First-principles data

With r²SCAN, we obtain for the (2-1-12) face of trigonal BaSb2O6 (barium antimonate) (P-31m, trigonal) a surface formation energy of 0.95 J/m^2.

With r²SCAN, we obtain for the (103) surface of SrPt2As2 (I4/mmm) (remark: perhaps lowered by a distortion) a surface formation energy of 0.42 J/m^2.

Calculations on the (210) face of tetragonal RbBaYWO6 (P4/nmm, tetragonal) with r²SCAN yield a surface formation energy of 1.07 J/m^2.

Calculations on the (101) face of tetragonal Nb2Ni (P42/mnm, tetragonal) with r²SCAN yield a surface formation energy of 2.49 J/m^2.

Calculations on the (411) face of tetragonal BaCu2Zn9 (I41/amd, tetragonal) with r²SCAN yield a surface formation energy of 1.15 J/m^2.

With r²SCAN, we obtain for the (101) face of monoclinic Y2CS (C2/m, monoclinic) a surface formation energy of 0.86 J/m^2.

With r2SCAN+rVV10, we obtain for the (110) surface of BaSrPH (P21/c) a surface formation energy of 0.64 J/m^2.

With r²SCAN, we obtain for the (211) face of cubic TlLaTeSe (F-43m, cubic) a surface formation energy of 0.43 J/m^2.

With r²SCAN, we obtain for the (311) face of cubic InS (indium monosulfide) (Fm-3m, cubic) (remark: perhaps lowered by a distortion) a surface formation energy of 0.07 J/m^2.

Calculations on the (116) surface of InAl2BiSb2 (Imm2) with r2SCAN+rVV10 yield a surface formation energy of 0.61 J/m^2.

With r²SCAN, we obtain for the (112) face of orthorhombic CaV2O6 (calcium metavanadate) (Pmn21, orthorhombic) (remark: may be polar) a surface formation energy of 0.60 J/m^2.

With r²SCAN, we obtain for the (111) face of monoclinic K2Ti2O5 (potassium dititanate) (C2/m, monoclinic) a surface formation energy of 0.55 J/m^2.

Calculations on the (101) face of monoclinic Ba4ZnGaN4 (C2/m, monoclinic) with r2SCAN+rVV10 yield a surface formation energy of 0.63 J/m^2.

With r2SCAN+rVV10, we obtain for the (110) surface of Be4SeS3 (P-43m) a surface formation energy of 0.81 J/m^2.

With r2SCAN+rVV10, we obtain for the (0001) face of trigonal PtSnS4 (P-3m1, trigonal) a surface formation energy of 0.16 J/m^2.

Calculations on the (210) surface of Ca3Sc4O8 (P4332) with r²SCAN yield a surface formation energy of 1.09 J/m^2.

Calculations on the (001) face of orthorhombic ordered CdSb0.5As0.5 (P212121, orthorhombic) with r2SCAN+rVV10 yield a surface formation energy of 0.52 J/m^2.

Calculations on the (100) face of monoclinic ZnSi3ON4 (C2/m, monoclinic) with r²SCAN yield a surface formation energy of 1.20 J/m^2.

With r²SCAN, we obtain for the (101) face of tetragonal Ca2V2O7 (calcium pyrovanadate) (P41212, tetragonal) a surface formation energy of 0.65 J/m^2.

With r²SCAN, we obtain for the (0001) surface of PbAs2O6 (P-31m) a surface formation energy of 0.46 J/m^2.

Calculations on the (001) surface of BaMgPt2O6 (C2/m) with r²SCAN yield a surface formation energy of 0.84 J/m^2.

With r²SCAN, we obtain for the (01-11) face of trigonal Cs2HfF6 (cesium hexafluorohafnate) (P-3m1, trigonal) a surface formation energy of 0.18 J/m^2.

Calculations on the (001) face of orthorhombic Cu2ZnSnSe2S2 (Fmm2, orthorhombic) with r²SCAN (remark: may be polar) yield a surface formation energy of 0.87 J/m^2.

With r2SCAN+rVV10, we obtain for the (100) surface of Li2Ca4SbAsO2 (P4/mmm) (remark: may be polar) a surface formation energy of 1.13 J/m^2.